Calculated properties

When the reaction MoCl5 → MoCl4* + Cl* on wurtzite CoO(0001) with 5.7 bridging OH per nm² (a model of cobalt's native oxide) (1.40 nm² cell, gas at 10 Pa) is calculated with transition-state theory on r²SCAN+rVV10 (remark: this method missed its lab check on sticking probabilities; a higher saddle may lie on the way; a lower path may exist; includes a rearrangement of the surface; its electronic state is in doubt; other bonds change too; the product can fall back, so it assumes a further step that takes 1 s), the log10(net TOF / s⁻¹) at 150 °C, without competing reactions is -0.9, the log10(net TOF / s⁻¹) at 250 °C, without competing reactions is -0.7, the log10(net TOF / s⁻¹) at 350 °C, without competing reactions is -0.6 and the log10(net TOF / s⁻¹) at 450 °C, without competing reactions is -0.5. When the reaction [CH3O3S]* + HfCl4 → Cl* + [CH3O3S]HfCl3* at a full inhibitor layer of methanesulfonic acid (bound by MeSO3H + OH* → CH3SO3* + H2O; 4.2 per nm²), less one molecule per cell, on amorphous HfO2 with 6.7 OH per nm² (1.19 nm² cell, gas at 10 Pa) is calculated with transition-state theory on HSE06-D3(BJ)//r²SCAN+rVV10 (remark: not checked against measurements; one patch of a glass that a learned potential made; other bonds change too; the product can fall back, so it assumes a further step that takes 1 s; the reference layer relaxed to a lower form; with estimated vibrations), the log10(net TOF / s⁻¹) at 150 °C, without competing reactions is -5.6, the log10(net TOF / s⁻¹) at 250 °C, without competing reactions is -5.5 and the log10(net TOF / s⁻¹) at 350 °C, without competing reactions is -6.7. When the reaction Hf(NMe2)4 → Hf(NMe2)3* + NMe2* (Hf(NMe2)4 = tetrakis(dimethylamido)hafnium) at a full inhibitor layer of butanethiol (bound by BuSH → C4H9S* + ½ H2; 5.7 per nm²), less one molecule per cell, on Ru(0001) (clean surface) (10 Pa gas pressure, 1.57 nm² cell) is calculated with transition-state theory on optB88-vdW//r²SCAN+rVV10 (remark: not checked against measurements; from a constrained structure, not a true saddle; the final products' energy is unknown; with estimated vibrations), the log10(net TOF / s⁻¹) at 150 °C, without competing reactions is -55.8, the log10(net TOF / s⁻¹) at 250 °C, without competing reactions is -46.4 and the log10(net TOF / s⁻¹) at 350 °C, without competing reactions is -40.0. We ran transition-state theory on r²SCAN+rVV10 on the reaction SiH2I2 → SiH2I* + I* at a full inhibitor layer of butanethiol (bound by BuSH → C4H9S* + ½ H2; 6.1 per nm²), less one molecule per cell, on bare Cu(111) (1.48 nm² cell, gas at 10 Pa) (remark: not checked against measurements; the product can fall back, so it assumes a further step that takes 1 s; with estimated vibrations) and found that its log10(net TOF / s⁻¹) at 250 °C, without competing reactions is -7.3, its log10(net TOF / s⁻¹) at 400 °C, without competing reactions is -8.4 and its log10(net TOF / s⁻¹) at 550 °C, without competing reactions is -9.0. When the reaction HfCl4 → HfCl3* + Cl* at a full inhibitor layer of trichloro(propyl)silane (bound by Si(nPr)Cl3 → SiC3H7* + 3 Cl*; 1.3 per nm²), less one molecule per cell, on W(110) (clean surface) (10 Pa gas pressure, 1.48 nm² cell) is calculated with transition-state theory on r²SCAN+rVV10 (remark: not checked against measurements; the product can fall back, so it assumes a further step that takes 1 s; with estimated vibrations), the log10(net TOF / s⁻¹) at 150 °C, without competing reactions is 0.2, the log10(net TOF / s⁻¹) at 250 °C, without competing reactions is 0.2 and the log10(net TOF / s⁻¹) at 350 °C, without competing reactions is 0.3. When the reaction Si-H* + HfCp2Cl2 → Si-Cl* + HfH(C5H5)2Cl (HfCp2Cl2 = dichlorobis(cyclopentadienyl)hafnium) on Si(100)-(2×1), with one H on each dimer atom (1.18 nm² cell, gas at 10 Pa) is calculated with transition-state theory on rev-vdW-DF2//r²SCAN+rVV10 (remark: this method missed its lab check on sticking probabilities), the log10(net TOF / s⁻¹) at 150 °C, without competing reactions is -10.9, the log10(net TOF / s⁻¹) at 250 °C, without competing reactions is -9.1, the log10(net TOF / s⁻¹) at 350 °C, without competing reactions is -7.9 and the log10(net TOF / s⁻¹) at 450 °C, without competing reactions is -7.0. We ran transition-state theory on rev-vdW-DF2//r²SCAN+rVV10 on the reaction [C4H11O3Si]* + Ru(tmm)(CO)3 → [C4H11O3Si]Ru(tmm)(CO)2* + CO (Ru(tmm)(CO)3 = tricarbonyl(trimethylenemethane)ruthenium) at a full inhibitor layer of butyltrihydroxysilane (bound by Si(nBu)(OH)3 + NH2* → SiC4H11O3* + NH3; 3.4 per nm²), less one molecule per cell, on a-Si<sub>3</sub>N<sub>4</sub> slab terminated by NH<sub>2</sub> (4.3 nm⁻²) and NH (4.3 nm⁻²) (10 Pa gas pressure, 1.16 nm² cell) (remark: not checked against measurements; its edge-sharing tetrahedra may be unusually reactive; one patch of a glass that a learned potential made; the reference layer relaxed to a lower form; the slab has a lower form; with estimated vibrations) and found that its log10(net TOF / s⁻¹) at 150 °C, without competing reactions is -15.5, its log10(net TOF / s⁻¹) at 250 °C, without competing reactions is -12.6 and its log10(net TOF / s⁻¹) at 350 °C, without competing reactions is -10.6. We ran transition-state theory on HSE06-D3(BJ)//r²SCAN+rVV10 on the reaction O-[C6H12BO2]* + MoO2Cl2 → O-MoOCl2(O[C6H12BO2])* at a full inhibitor layer of pinacolborane (bound by HBpin + H* → BC6H12O2* + H2; 2.8 per nm²), less one molecule per cell, on a-SiO<sub>2</sub> (4.1 OH/nm²) (10 Pa gas pressure, 1.45 nm² cell) (remark: not checked against measurements; one patch of a glass that a learned potential made; the product can fall back, so it assumes a further step that takes 1 s; the slab has a lower form; with estimated vibrations) and found that its log10(net TOF / s⁻¹) at 250 °C, without competing reactions is -11.9, its log10(net TOF / s⁻¹) at 400 °C, without competing reactions is -12.3 and its log10(net TOF / s⁻¹) at 550 °C, without competing reactions is -12.6. When the reaction O-H* + TiCl4 → O-TiCl3* + HCl at a full inhibitor layer of butanethiol (bound by BuSH + OH* → C4H9S* + H2O; 2.7 per nm²), less one molecule per cell, on a-TiO<sub>2</sub> (4.1 OH/nm²) (10 Pa gas pressure, 1.46 nm² cell) is calculated with transition-state theory on HSE06-D3(BJ)//r²SCAN+rVV10 (remark: not checked against measurements; a higher saddle may lie on the way; an unconfirmed saddle; one patch of a glass that a learned potential made; with estimated vibrations), the log10(net TOF / s⁻¹) at 150 °C, without competing reactions is 2.0, the log10(net TOF / s⁻¹) at 250 °C, without competing reactions is 3.9 and the log10(net TOF / s⁻¹) at 350 °C, without competing reactions is 4.2. We ran transition-state theory on rev-vdW-DF2//r²SCAN+rVV10 on the reaction MoOCl4 → MoOCl3* + Cl* on bare Co(0001) (0.84 nm² cell, gas at 10 Pa) (remark: this method missed its lab check on sticking probabilities; a lower path may exist; its electronic state is in doubt; the adsorbed molecule has a nearly broken bond; the product can fall back, so it assumes a further step that takes 1 s; with estimated vibrations) and found that its log10(net TOF / s⁻¹) at 150 °C, without competing reactions is 4.2, its log10(net TOF / s⁻¹) at 250 °C, without competing reactions is 3.9, its log10(net TOF / s⁻¹) at 350 °C, without competing reactions is 3.3 and its log10(net TOF / s⁻¹) at 450 °C, without competing reactions is 2.8. When the reaction O-H* + Ru(EtCp)2 → O-Ru(EtCp)* + EtCpH (Ru(EtCp)2 = bis(ethylcyclopentadienyl)ruthenium) at a full inhibitor layer of bis(dimethylamino)dimethylsilane (bound by SiMe2(NMe2)2 + H* → SiC4H12N* + C2H7N; 1.8 per nm²), less one molecule per cell, on a-Al<sub>2</sub>O<sub>3</sub> (7.2 OH/nm²) (10 Pa gas pressure, 1.11 nm² cell) is calculated with transition-state theory on ωB97M-V//r²SCAN+rVV10 (remark: not checked against measurements; an unconfirmed saddle; one patch of a glass that a learned potential made; the slab has a lower form; with estimated vibrations), the log10(net TOF / s⁻¹) at 150 °C, without competing reactions is -13.5, the log10(net TOF / s⁻¹) at 250 °C, without competing reactions is -11.0 and the log10(net TOF / s⁻¹) at 350 °C, without competing reactions is -9.6. We ran transition-state theory on optB88-vdW//r²SCAN+rVV10 on the reaction Ru(EtCp)* + H2 → RuH* + EtCpH on AlN(0001), with NH2 on three in four of the top Al atoms and NH3 on the rest, carrying the product of N-H* + Ru(EtCp)2 → N-Ru(EtCp)* + EtCpH (10 Pa gas pressure, 1.00 nm² cell) (remark: not checked against measurements; a higher saddle may lie on the way; a structure isn't fully relaxed; the polar slab has an unscreened field; the precursor's own reaction is doubtful; the product can fall back, so it assumes a further step that takes 1 s; the reference surface relaxed to a lower form) and found that its log10(net TOF / s⁻¹) at 150 °C, without competing reactions is -23.8, its log10(net TOF / s⁻¹) at 250 °C, without competing reactions is -21.3, its log10(net TOF / s⁻¹) at 350 °C, without competing reactions is -19.5 and its log10(net TOF / s⁻¹) at 450 °C, without competing reactions is -16.5. When the reaction MoO2Cl2 → MoO2Cl* + Cl* at a full inhibitor layer of pyrrole (bound by pyrrole → C4H4N* + ½ H2; 4.6 per nm²) on Mo(110) (clean surface) (10 Pa gas pressure, 1.54 nm² cell) is calculated with transition-state theory on optB88-vdW//r²SCAN+rVV10 (remark: not checked against measurements; from a constrained structure, not a true saddle; other bonds change too; the adsorbed precursor is ionized, so this holds only at about one per cell; the inhibitors move aside, over an unknown barrier; the product can fall back, so it assumes a further step that takes 1 s; the top may be a constrained point on the way into the layer; with estimated vibrations), the log10(net TOF / s⁻¹) at 250 °C, without competing reactions is -2.7, the log10(net TOF / s⁻¹) at 400 °C, without competing reactions is -5.3 and the log10(net TOF / s⁻¹) at 550 °C, without competing reactions is -6.9. When the reaction RuCp2 → Ru(C5H5)* + C5H5* (RuCp2 = bis(cyclopentadienyl)ruthenium) on TiN(100) (clean surface) (10 Pa gas pressure, 1.16 nm² cell) is calculated with transition-state theory on r²SCAN+rVV10 (remark: this method missed its lab check on sticking probabilities; a structure isn't fully relaxed; with estimated vibrations), the log10(net TOF / s⁻¹) at 150 °C, without competing reactions is -16.9, the log10(net TOF / s⁻¹) at 250 °C, without competing reactions is -13.6, the log10(net TOF / s⁻¹) at 350 °C, without competing reactions is -11.3 and the log10(net TOF / s⁻¹) at 450 °C, without competing reactions is -9.7. When the reaction Mo(CO)5* + H2 → Mo(CO)4(H2)* + CO on amorphous Ta2O5 with 4.7 OH per nm², carrying the product of Mo(CO)6 → Mo(CO)5* + CO (1.27 nm² cell, gas at 10 Pa) is calculated with transition-state theory on r²SCAN+rVV10 (remark: not checked against measurements; one patch of a glass that a learned potential made; the adsorbed and transition states count from slightly different forms of the surface; the ligand could probably leave far faster unaided; the reference surface relaxed to a lower form; the saddle may be that of another motion; the slab has a lower form), the log10(net TOF / s⁻¹) at 150 °C, without competing reactions is -6.3, the log10(net TOF / s⁻¹) at 250 °C, without competing reactions is -4.0, the log10(net TOF / s⁻¹) at 350 °C, without competing reactions is -2.4 and the log10(net TOF / s⁻¹) at 450 °C, without competing reactions is -1.2. We ran transition-state theory on rev-vdW-DF2//r²SCAN+rVV10 on the reaction Hf(NMe2)4 → Hf(NMe2)3* + NMe2* (Hf(NMe2)4 = tetrakis(dimethylamido)hafnium) at a full inhibitor layer of acetic acid (bound by AcOH + OH* → C2H3O2* + H2O; 4.1 per nm²), less one molecule per cell, on amorphous MoO<sub>3</sub> slab with a surface OH density of 4.1 per nm², modeling the native oxide on molybdenum (10 Pa gas pressure, 1.46 nm² cell) (remark: not checked against measurements; a structure isn't fully relaxed; from a constrained structure, not a true saddle; its electronic state is in doubt; one patch of a glass that a learned potential made; other bonds change too; the product can fall back, so it assumes a further step that takes 1 s; the reference layer relaxed to a lower form; with estimated vibrations) and found that its log10(net TOF / s⁻¹) at 150 °C, without competing reactions is 3.1, its log10(net TOF / s⁻¹) at 250 °C, without competing reactions is -0.6 and its log10(net TOF / s⁻¹) at 350 °C, without competing reactions is -3.1. We ran transition-state theory on rev-vdW-DF2//r²SCAN+rVV10 on the reaction Cl* + SiHCl3 → H* + SiCl4 on (2×1)-reconstructed Si<sub>0.5</sub>Ge<sub>0.5</sub>(100) with each dimer atom capped by one Cl (10 Pa gas pressure, 1.22 nm² cell) (remark: this method missed its lab check on sticking probabilities; one random arrangement of the alloy) and found that its log10(net TOF / s⁻¹) at 150 °C, without competing reactions is -17.6, its log10(net TOF / s⁻¹) at 250 °C, without competing reactions is -14.3, its log10(net TOF / s⁻¹) at 350 °C, without competing reactions is -12.0 and its log10(net TOF / s⁻¹) at 450 °C, without competing reactions is -10.4. We ran transition-state theory on rev-vdW-DF2//r²SCAN+rVV10 on the reaction Hacac → C5H7O2* + H* (by C-H scission; Hacac = acetylacetone (enol)) on OH-terminated disordered RuO<sub>2</sub> layer on Ru(0001) at 3.8 OH/nm², modelling native ruthenium oxide (10 Pa gas pressure, 1.57 nm² cell) (remark: this method missed its lab check on sticking probabilities; a structure isn't fully relaxed; its electronic state is in doubt; one patch of a glass that a learned potential made; the path was followed in a higher electronic state; the product can fall back, so it assumes a further step that takes 1 s; with estimated vibrations) and found that its log10(net TOF / s⁻¹) at 150 °C, without competing reactions is -6.9, its log10(net TOF / s⁻¹) at 250 °C, without competing reactions is -8.4, its log10(net TOF / s⁻¹) at 350 °C, without competing reactions is -9.4 and its log10(net TOF / s⁻¹) at 450 °C, without competing reactions is -10.2.